First-principles data

Mo₂O₃(PO₄)₂ [Fmm2, no. 42] was studied in r2SCAN+U, where its shear modulus equals 26 GPa and its Young's modulus equals 70 GPa.
Within DFT (PBEsol), FeNi2 [Pnma] is found to have a phonon-limited resistivity at 300 K along the best direction of 2.29 μΩ cm, a mean spin polarisation of a current that phonons alone scatter of 97 %, a size of the mean spin polarisation of a current that phonons alone scatter of 97 % and a largest spin polarisation along any direction of a current that phonons alone scatter of 98 %.
Within G0W0@r2SCAN (with r2SCAN's spin-orbit coupling added), Rb₂Se₅ [P2₁2₁2₁, no. 19] is found to have a computed least direct gap by G0W0 with spin-orbit coupling of 2.01 eV and a computed excess of the least direct gap over the band gap by G0W0 with spin-orbit coupling of 0.05 eV.
Mg₂Ni₄SnSb [P4/mmm, no. 123] was studied in r2SCAN meta-GGA, where its mean linear thermal expansion at 300 K in the full quasi-harmonic approximation by r2SCAN equals 20.7 10⁻⁶/K and its share of the positive part of the expansion at 300 K that modes with a negative Grüneisen parameter cancel, by r2SCAN equals 0.00 %.
Within r2SCAN+rVV10, Ni₃PdIn₄ [P6̄m2, no. 187] is found to have a volume of 17.6 Å³ per atom.
Within the Boltzmann equation for a metal (on r2SCAN's electron-phonon coupling, with PBEsol's spin-orbit correction), C49 HfSi₂ (spin-orbit: if heavy) is found to have a phonon-limited resistivity at 300 K in r2SCAN, with any correction for spin-orbit coupling of 18.29 μΩ cm, a phonon-limited resistivity at 300 K along the best direction of 12.91 μΩ cm, a ratio of the highest to the lowest resistivity by direction of 3.17, a mean free path of electrons at 300 K in r2SCAN, with any correction for spin-orbit coupling of 13.2 nm, a Drude lifetime of the electrons at 300 K in r2SCAN, with any correction for spin-orbit coupling of 18.0 fs and a resistivity at 300 K of a square wire 8 nm wide in r2SCAN, with any correction for spin-orbit coupling of 30.5 μΩ cm.
Within r2SCAN meta-GGA, Ru₂Si [Pnma, no. 62] is found to have a bulk modulus of 281 GPa.
Within r2SCAN meta-GGA, Sc4Nb5C4N5 [I4mm] is found to have an energy of formation of -1.39 eV per atom.
Within r2SCAN+D4, ZrBr₂ [P6₃/mmc, no. 194] is found to have a shear modulus of 20 GPa and a Young's modulus of 48 GPa.
CsZnScS₃ [Pnma, no. 62] was studied in r2SCAN+rVV10, where its highest vibration at Γ, without the longitudinal shift equals 372 cm⁻¹, its share of the strongest infrared line in the strength of all equals 32 %, its strength of the strongest infrared line equals 781 km/mol per formula unit and its strength per volume of all the infrared lines equals 15.74 km/mol per Å³.
DyAl2C2 [P-3m1] was studied in r2SCAN meta-GGA, where its least plasma energy over polarisations equals 1.44 eV, its ratio of the second-greatest to the greatest of the three principal plasma energies equals 1, its share of sunlight that a flat surface absorbs equals 49 %, its transmittance of daylight through a film 200 nm thick equals 0.00 %, its plasmonic quality −ε1/ε2 at 555 nm equals 0.00 and its reflectance at 555 nm equals 24 %.
Within r2SCAN+rVV10, HfBeAs₂ [P3m1, no. 156] is found to have a density of 7.48 g/cm³, an energy above competing phases of 61 meV/atom, a cohesive energy of 4.80 eV/atom and a states at Fermi level of 0.14 per eV per atom.